(010) YF<sub>3</sub>, reaction Y(CH3)* + 2 F* → Y vacancy + YF2(CH3)(g) at a top Y atom (originally bonded to 8 F), in-plane supercell area: 1.66 nm2 by ωB97M-V//r2SCAN+rVV10 (remark: not checked against measurements) => energy change on desorption of the etch product 6.44 eV
HfO<sub>2</sub>(-111) (monoclinic, chlorinated surface, 9.2 Cl/nm²), reaction Hf(NMe2)* + 3 Cl* → Hf vacancy + HfCl3(NMe2)(g) at a top Hf atom (originally bonded to 4 O and 3 Cl), in-plane supercell area: 1.31 nm2 by HSE06-D3(BJ)//r2SCAN+rVV10 (remark: not checked against measurements; includes the strain of a crowded layer; may include a rearrangement of the surface) => energy change on desorption of the etch product 2.03 eV